Calculated properties

formula	symmetry	system	theory	remark	result
reaction intermediate for the protolytic cleavage PtF6 + CH3OH → Pt(CH3O)F5 + HF (gas phase)	-	triplet, whose only reacting bonds are the old Pt-F and the new H-F	ωB97X-D3(BJ)	-	entropy at 298 K and 1 bar relative to the separated reactants -78.7 J/(mol K); total Hirshfeld charge on the first reactant's atoms -0.23 e; net spin population on the first reactant's atoms 1.00
interstitial Cl inside the layer in free-standing monolayer ZrNCl (β)	-	-	HSE06	the same atoms are lower as another defect; its charges may be different centres; a charge is only barely stable; such values missed their lab check	transition level above valence band (+2/+1) 0.12 eV; transition level below conduction band (+2/+1) 2.77 eV; transition level relative to the vacuum level (+2/+1) -7.30 eV
ordered Hf0.5Zr0.5O2	No. 2	Co_Hf, ordered alloy	r2SCAN	this charge state isn't settled	Bader charge of the Co atom (defect charge +3) 1.66 e; Bader charge of the Co atom (defect charge +2) 1.61 e; Bader charge of the Co atom (defect charge 0) 1.67 e
α-cristobalite SiO2(101) surface with 4.9 single silanol groups per nm²	-	band of the C-H stretch of CH bonded to two C and Mg (5 modes per cell) at the reacting site after the step O-SiMe3* + MgCp2 → O-Mg(C5H5)* + Si(C5H5)Me3 (earlier: SiMe3(NMe2) binds at O-H and loses NMe2 as HNMe2), 1.6 nm² supercell	rev-vdW-DF2	such values missed their lab check in r2SCAN+rVV10; the product may have lower forms	harmonic wavenumber (intensity-weighted mean) 3117 cm-1
one V atom on free-standing monolayer 1H-MoTe2 with O in place of one Te of the upper face	-	-	HSE06+rVV10 on r2SCAN+rVV10 geometries	the same calculation in r2SCAN+rVV10 missed its lab check	binding energy (at its deepest site, against the free atom, positive if bound) 3.59 eV; energy relative to the free atom (at the transition state for passing through) -0.91 eV; energy relative to an adatom on the pristine sheet (at its deepest site) -1.95 eV; energy relative to an adatom on the pristine sheet (at the transition state for passing through) 0.73 eV
the aqueous oxidation of the Si-Sb bond of SiH2(OH)-SbH2 (a cluster model of antimony-doped silicon) by peracetic acid with HF	-	3 further explicit waters, etchant at 1 mol/L, its parts already together, one-step oxidation	r2SCAN-D4/SMD//B3LYP-D4	this method missed its lab check; the change with temperature is unreliable	log10 of the Eyring rate per bond in s⁻¹ (80 °C, 1 mol/L of preassociated etchant) 2.7
CO adsorbed on bare IrO2(110)	-	coverage 0.83 per nm², intact	rev-vdW-DF2	the thin slab distorts	shortest bond from adsorbate C to surface Ir 1.86 Å
ferroelectric o-phase (Pca21) ZrO2 (001) layer between two grounded B-terminated TiB2 (0001) contacts	-	single-domain slab with 8 cation planes, TiB2 in the AlB2 structure strained to fit it, atomically abrupt interfaces, polarization measured from the cubic fluorite structure	RPBE on r2SCAN+rVV10 geometries	the same calculation in r2SCAN+rVV10 missed its lab check; includes any change in the interface's bonding	change in the electron barrier on polarization switching (pointing away from the electrode minus toward it) -0.66 eV
a-In–Ga–Zn–O with cation ratio In:Ga:Zn = 2:1:3	-	Zn atom (bonded to 4 O; 3.52 Å from the defect) at interstitial H (charge -1; as H on metal; nearest metals Zn at 1.6 Å, In at 1.9 Å, In at 3.1 Å, In at 3.3 Å and Zn at 3.5 Å)	r2SCAN	such values missed their lab check; a learned potential made the glass; usually not the lowest form at this charge	quadrupole coupling C_Q of ⁶⁷Zn 20.9 MHz; field-gradient asymmetry η 0.29
baddeleyite-type hafnia	-	nearest-neighbor W_Hf–Mg_Hf pair, charge +1, spin 1/2, about C1 symmetry, nucleus: W with 7 O at 1.80 to 2.24 Å, part of the defect, 3.7 Å from the atom with the most spin	HSE06	this charge is never the stable one	net spin on the atom (in its Voronoi cell) -0.001 electrons; net d spin on the atom (in its PAW sphere) -0.001 electrons
ordered ZnSe0.25S0.75	No. 215	Fe_Zn, chemically ordered alloy, elemental reservoirs (Δμi = 0 for all species)	rev-vdW-DF2 with HSE06 band edges	not checked against measurements	formation energy with Fermi level in mid gap 1.51 eV; most stable charge with Fermi level in mid gap 0.00 e
an extra Cl atom in amorphous TiSi	-	in one cell, at the highest saddle of the easiest endless path, with nearby atoms Ti 2.27, Ti 2.32, Ti 2.34, Ti 2.51, Si 2.60 Å away, without zero-point energy	r2SCAN	not checked against measurements; a site's energy may be too low, if the glass itself settled; a most stable site has a host atom moved to another place, and a lower one may have been missed; for H in metallic glasses such barriers are mostly above the measured ones; a learned potential made the glass	activation energy of diffusion 2.94 eV